Simulation summary

Formula  Symmetry  Case  Method  Remark  Result
NdAgIn$_{3}$  I4mm  -  DFT (r2SCAN)  doubtful: it includes the strain energy of another functional's geometry  formation energy per atom -0.42 eV per atom
VI$_{3}$  -  nanosheet  DFT-PBEsol  -  electron work function 5.00 eV
BrF$_{5}$  Cmc2$_{1}$  -  HSE06+D3  doubtful: two programs disagree under rev-vdW-DF2  cell volume per atom 15.4 Å³/atom
P$_{4}$SiSe$_{8}$  F$\bar{4}$3m  -  optB86b-vdW  -  theoretical energy gap 0.23 eV
MnFeCo$_{3}$Pd$_{3}$  P4mm  on the lattice of MnFeCo3Ni3  optB88-vdW  -  net spin moment 0.99 μ_B/atom
MgHgSe$_{2}$  P$\bar{4}$m2  -  DFT-PBEsol  -  incompressibility 49 GPa
NiCu$_{6}$Ge  P$\bar{6}$m2  -  SevenNet-l3i5 (machine-learned potential)  without LO-TO splitting  highest Γ-point phonon frequency 258 cm^-1
CrGaB$_{2}$O$_{6}$  R$\bar{3}$  +2.25% uniaxial strain along [0001]  hybrid DFT (HSE06)  -  theoretical energy gap 5.06 eV